Calculated properties

| Formula | Case | Theory | Remark | Result |
|---|---|---|---|---|
| the aqueous cleavage of the Ge-Ge bond of Ge(OH)3-GeH3 (a cluster model of germanium) by OH⁻ | 3 further explicit waters, etchant at 1 mol/L, associative path | LC-ωPBE-D3(BJ)/SMD//B3LYP-D4 | this method missed its lab check; the change with temperature is unreliable; ωB97M-V's barriers for Ge and SiGe are far above those from measured etch rates | log10 of the pseudo-first-order Eyring rate constant per bond in s⁻¹ at 80 °C and 1 mol/L etchant -1.9 |
| aqueous cleavage of the P-O bond of [PH(O)2-OCH2CH3]⁻ by acid hydrolysis with H3O⁺ | direct reaction in 1 M etchant without forming an adduct, 3 extra explicit solvent waters | r2SCAN-D4/SMD//B3LYP-D4 | this method missed its lab check; the change with temperature is unreliable | log10 of the pseudo-first-order Eyring rate constant per bond in s⁻¹ at 80 °C and 1 mol/L etchant -3.2; log10 of the pseudo-first-order Eyring rate constant per bond in s⁻¹ at 160 °C and 1 mol/L etchant -2.0 |
| aqueous oxidation of the Si-Si bond of SiH2(OH)-SiH2BH3⁻ (a cluster model of boron-doped silicon) by peracetic acid | 1 M etchant, +3 explicit H2O, multi-step oxidation | r2SCAN-D4/SMD//B3LYP-D4 | this method missed its lab check; the change with temperature is unreliable | log10 of the pseudo-first-order Eyring rate constant per bond in s⁻¹ at 80 °C and 1 mol/L etchant -1.1 |
| Si–O bond cleavage in Si(OSiH3)3-OH (SiO2 cluster model) by HF with HCl in aqueous solution | 3 extra explicit H2O, [preassociated etchant] = 1 M, associative mechanism | ωB97M-V/C-PCM//B3LYP-D4 | this method missed its lab check; the change with temperature is unreliable | log10 of the reaction rate per bond in 1/s from the Eyring equation at 80 °C with the preassociated etchant complex at 1 M 0.5 |
| the aqueous cleavage of the Si-Si bond of SiH(SiH3)2-SiH3 (a cluster model of silicon) by acid hydrolysis with H3O⁺ | 3 further explicit waters, etchant at 1 mol/L, direct path with no adduct | LC-ωPBE-D3(BJ)/SMD//B3LYP-D4 | this method missed its lab check; the change with temperature is unreliable; probably too high, as the hydronium must stay beside the bond | log10 of the pseudo-first-order Eyring rate constant per bond in s⁻¹ at 80 °C and 1 mol/L etchant -18.2; log10 of the pseudo-first-order Eyring rate constant per bond in s⁻¹ at 160 °C and 1 mol/L etchant -14.3 |
| OH⁻-mediated Ga–N bond scission in the GaN model cluster Ga(OH)2(H2O)-NH2 in water | explicit solvation by 3 extra waters, 1 molar etchant, hydrolytic mechanism | PBE0-D3(BJ)/SMD//B3LYP-D4 | this method missed its lab check; the change with temperature is unreliable; the metal has fewer neighbors than in many solids, so may react far more easily than its film; the metal may hold too few waters; ωB97M-V's barriers on metals are below measured ones | log10 of the pseudo-first-order Eyring rate constant per bond in s⁻¹ at 80 °C and 1 mol/L etchant 10.5 |
| Si–N bond rupture upon HF attack on the silicon nitride model compound Si(NH2)3-NH2 in aqueous media | extra explicit waters: 3, etchant: 1 M, mechanism: associative | PBE0-D3(BJ)/SMD//B3LYP-D4 | this method missed its lab check; the change with temperature is unreliable; ωB97M-V's Si-N barriers are far below those from measured etch rates | log10 of the pseudo-first-order Eyring rate constant per bond in s⁻¹ at 80 °C and 1 mol/L etchant 10.0 |
| aqueous cleavage of the Si-Si bond of SiH2(OH)-SiH2PH2 (a cluster model of phosphorus-doped silicon) by F⁻ | extra explicit waters: 3, etchant: 1 M, mechanism: associative | r2SCAN-D4/SMD//B3LYP-D4 | this method missed its lab check; the change with temperature is unreliable | log10 of the pseudo-first-order Eyring rate constant per bond in s⁻¹ at 80 °C and 1 mol/L etchant 3.9 |
| Hf-O bond-breaking reaction in wet etching of Hf silicate by aqueous HCl (cluster model Hf(OH)3-OSi(OH)3) | with 3 extra waters treated explicitly, 1 mol L⁻¹ preassembled etchant, metal first coordinates the incoming group | r2SCAN-D4/SMD//B3LYP-D4 | this method missed its lab check; the change with temperature is unreliable; rough, as its top isn't a saddle; the metal has fewer neighbors than in many solids, so may react far more easily than its film; the metal may hold too few waters; ωB97M-V's barriers on metals are below measured ones; forms with a further bridge, which can be much lower, were left out | log10 of the reaction rate per bond in 1/s from the Eyring equation at 80 °C with the preassociated etchant complex at 1 M 2.7 |
| Mo–O bond-breaking reaction of the MoO3 model cluster MoO2(OH)-OMoO2OH with HO2⁻ (O–O bond retained) in water | pathway with the entering group first bound to the metal, at 1 M etchant with 3 more explicit waters | ωB97M-V/C-PCM//B3LYP-D4 | this method missed its lab check; the change with temperature is unreliable; the vibrations don't confirm a saddle; the metal has fewer neighbors than in many solids, so may react far more easily than its film; the metal may hold too few waters; ωB97M-V's barriers on metals are below measured ones; forms with a further bridge, which can be much lower, were left out | log10 of the pseudo-first-order Eyring rate constant per bond in s⁻¹ at 80 °C and 1 mol/L etchant 6.5 |
| the aqueous cleavage of the Si-O bond of Si(OH)3-OSiH3 (a cluster model of SiO2) by acid hydrolysis with H3O⁺ | 1 further explicit water, etchant at 1 mol/L, associative path | LC-ωPBE-D3(BJ)/SMD//B3LYP-D4 | this method missed its lab check; the change with temperature is unreliable; with so few waters the separated reactants lie too high, so the etchant seems too reactive | log10 of the pseudo-first-order Eyring rate constant per bond in s⁻¹ at 80 °C and 1 mol/L etchant 0.1; log10 of the pseudo-first-order Eyring rate constant per bond in s⁻¹ at 160 °C and 1 mol/L etchant 1.0 |
| Si-N bond-breaking reaction in wet etching of silicon nitride by aqueous HF plus H3O⁺ (cluster model Si(NH2)3-NHSi(OH)3) | 3 extra explicit H2O, [preassociated etchant] = 1 M, associative mechanism | LC-ωPBE-D3(BJ)/SMD//B3LYP-D4 | this method missed its lab check; the change with temperature is unreliable; probably overstates the barrier, as another protonated group would leave first; another path, with a much lower barrier, may be taken instead; ωB97M-V's Si-N barriers are far below those from measured etch rates | log10 of the reaction rate per bond in 1/s from the Eyring equation at 80 °C with the preassociated etchant complex at 1 M 2.8 |